First-principles data

Calculations on Ru5Ni2Sn4 (space group P3m1) with DFT (PBEsol) yield a volume of 15.8 Å³ per atom. With HSE06 hybrid DFT, we obtain for RbPbCl3 (space group R-3) a volume of 37.2 Å³ per atom.